DFT results

Crystal; Space group; Case; Functional; Remark; Smallest-magnitude principal value of the ¹³C hyperfine tensor [MHz]; ¹³C hyperfine tensor eigenvalue with the second-largest absolute value [MHz]; ¹³C hyperfine principal value Azz (largest in magnitude) [MHz]; Core-polarization correction to the ¹³C Fermi-contact hyperfine coupling [MHz]
4H-SiC; P63mc; Al on Si's site next to C on Si's site, 4H polytype, charge 0, spin 1/2, on the quasi-cubic site of Si and the quasi-cubic site of Si, about C1 symmetry, nucleus: C with 4 C at 1.59 to 1.68 Å, part of the defect, 1.59 Å from the atom with the most spin; hybrid DFT (HSE06); -; -15.7; -18.7; -19.6; 0.89
2H-AlN; -; C(N)-Ge(Al) pair, charge +1, spin 1/2, about Cs symmetry, nucleus: C with 1 Ge at 1.89 Å and 3 Al at 1.97 to 2.10 Å, part of the defect and with the most spin; hybrid DFT (HSE06); -; -27.4; -27.7; 139; -62.6
baddeleyite-type HfO2; -; C(O)-Y(Hf) pair, charge 0, spin 1/2, on the O site with 3 Hf at a mean 2.08 Å, about C1 symmetry, nucleus: C with 1 O at 1.47 Å, 2 Hf at 2.14 to 2.23 Å and 1 Y at 2.83 Å, part of the defect and with the most spin; hybrid DFT (HSE06); -; 11.1; 17.2; 208; -73.3
alpha-Al2O3; R-3c; C(Al)-Va(Al) pair, charge +2, spin 2, about C1 symmetry, nucleus: C with 3 O at 1.28 to 1.29 Å, part of the defect, 6.86 Å from the atom with the most spin; hybrid DFT (HSE06); the ground state is unsure; -0.10; -0.34; 0.47; 0.00
alpha-quartz SiO2; -; C(O)-Li(i) pair, charge 0, spin 1/2, about C1 symmetry, nucleus: C with 3 Si at 1.83 to 1.86 Å, part of the defect and with the most spin; hybrid DFT (HSE06); -; -6.29; -6.47; 201; -78.6
diamond (C); -; Au(C) center, charge -1, spin 1, about C3v symmetry, nucleus: C with 4 C at 1.50 to 1.57 Å, 2.57 Å from the atom with the most spin, mean of 6 alike; hybrid DFT (HSE06); -; -5.46; -6.35; -7.39; 0.90